DFT results

1. ordered In$_{0.6}$Ga$_{0.4}$As [Imm2]: PET-MAD-S 1.6 (machine-learned potential) elastic-constant Debye temperature T$_{D}$ 265.3 K
2. GaAl4P5 [I-4], +1% biaxial strain in the (110) plane, other dimensions held: r²SCAN (remark: without LO-TO splitting) highest-frequency Γ mode without LO–TO splitting 431 cm^-1
3. ordered Cd$_{0.5}$Zn$_{0.5}$Se$_{0.25}$Te$_{0.75}$ [Cm]: DD-r²SCANH calculated E$_{g}$ 1.73 eV
4. CsRbPdH$_{4}$ [P$\bar{4}$n2]: GGA-PBEsol polycrystalline transverse sound velocity 1.246 km/s, elastic-constant Debye temperature T$_{D}$ 148.1 K